Simulation summary

| crystal | space group | system | method | static dielectric constant | experimental value |
|---|---|---|---|---|---|
| K2CdCl4 | C2/m | - | PBEsol | 7.8 | - |
| disodium tellurate | I-42m | - | r2SCAN | 4.1 | - |
| LiNaZnS2 | C2/c | - | r2SCAN | 6.8 | - |
| Sr2TiSnO6 | C2/m | - | PBEsol | 31.9 | - |
| fergusonite lanthanum niobate | - | uniaxial [001] strain of +1.6%, laterally clamped | PBEsol | 25.5 | unstrained LaNbO4 (C2/c): static permittivity 20 (ceramic, microwave frequency) |
| MgZrIrIn | F-43m | - | LDA | 35.7 | - |
| anticotunnite lithia | - | uniaxial [010] strain of +1%, laterally clamped | r2SCAN+D4 | 13.2 | unstrained Li2O (Fm-3m): static permittivity 8.1 (single crystal, 298 K) |
| zinc silicate | I-42m | - | AM05+U | 6.3 | Zn2SiO4 (willemite): static permittivity 6.6 (ceramic, millimeter-wave frequency) |